Simulation summary

PaGe2Si [P42/mmc] | DFT (r2SCAN) | magnetic moment 0.00 Bohr magnetons per atom
SrTa2O6 [P4/mmm] | DFT (PBE) | magnetic moment 0.00 Bohr magnetons per atom
Rb2LiScF6 [Fm-3m, cubic] | r2SCAN+rVV10 | magnetic moment 0.00 Bohr magnetons per atom
NaLaTcH7 [P-42_1m, tetragonal] | DFT (r2SCAN) | magnetic moment 0.00 Bohr magnetons per atom
InBi [P4/nmm, tetragonal] | DFT (PBE) | magnetic moment 0.00 Bohr magnetons per atom
Hf2Ga3 [Fdd2, orthorhombic] | DFT (PBE) | magnetic moment 0.00 Bohr magnetons per atom
Cu2NiSnS4 [I-4, tetragonal] | DFT (PBE) | magnetic moment 0.00 Bohr magnetons per atom
Rb2AgVSe4 [Fddd, orthorhombic] | r2SCAN+rVV10 | magnetic moment 0.00 Bohr magnetons per atom
CuMnTeO6 [Pnn2, orthorhombic] | r2SCAN+U | magnetic moment 0.22 Bohr magnetons per atom
B2C [Cm, monoclinic] | hybrid DFT (HSE06) | magnetic moment 0.00 Bohr magnetons per atom
EuCN2 [Pnma] | DFT (r2SCAN) | magnetic moment 1.75 Bohr magnetons per atom
Na3FeN2 [P4_2/mnm, tetragonal] | DFT (r2SCAN) | magnetic moment 0.00 Bohr magnetons per atom
Sr6InSbO2 [Fm-3m, cubic] | DFT (PBE) | magnetic moment 0.00 Bohr magnetons per atom
NaBiS2 [C2/c] | rev-vdW-DF2 | magnetic moment 0.00 Bohr magnetons per atom
RhCu2 [P-3m1, trigonal] | DFT (PBEsol) | magnetic moment 0.00 Bohr magnetons per atom
SrGeN2 [P2_1/c, monoclinic] | DFT (r2SCAN) | magnetic moment 0.00 Bohr magnetons per atom
CaLaFeO4 [P4/nmm, tetragonal] | r2SCAN+U | magnetic moment 0.00 Bohr magnetons per atom
K2Fe2F13 [P-1, triclinic] | DFT (r2SCAN) | magnetic moment 0.00 Bohr magnetons per atom
Ba4MnCrO4(CO3)2 [C2, monoclinic] | r2SCAN+U+rVV10 (remark: the magnetic order is undecided) | magnetic moment 0.06 Bohr magnetons per atom
YNiPtSnSi [P4/nmm] | DFT (r2SCAN) | magnetic moment 0.00 Bohr magnetons per atom
RbAu2Br7 [C2/c, monoclinic] | r2SCAN+rVV10 | magnetic moment 0.00 Bohr magnetons per atom
rosiaite-type PbSb2O6 | DFT (r2SCAN) | magnetic moment 0.00 Bohr magnetons per atom
ReNiSi [P-62m] | DFT (r2SCAN) | magnetic moment 0.00 Bohr magnetons per atom
Ni2O2(OH) [Cmc21] | r2SCAN+U | magnetic moment 0.00 Bohr magnetons per atom
BaSO4 [P-1, triclinic] | DFT (r2SCAN) | magnetic moment 0.00 Bohr magnetons per atom
Cs5GdO4 [R3, rhombohedral] | DFT (PBE) | magnetic moment 0.70 Bohr magnetons per atom
Li3Rh4SiB2 [P4/mbm, tetragonal] | DFT (PBE) | magnetic moment 0.00 Bohr magnetons per atom
ZrNbI4Br [P-1, triclinic] | r2SCAN+D4 | magnetic moment 0.00 Bohr magnetons per atom
Na2S [P63/mmc] | r2SCAN+rVV10 | magnetic moment 0.00 Bohr magnetons per atom
Ca2AuBi [Amm2] | r2SCAN+rVV10 | magnetic moment 0.00 Bohr magnetons per atom
NaLaB8 [Cmmm, orthorhombic] | DFT (PBE) | magnetic moment 0.00 Bohr magnetons per atom
Li3AsSe4 [P-43m, cubic] | DFT (r2SCAN) | magnetic moment 0.00 Bohr magnetons per atom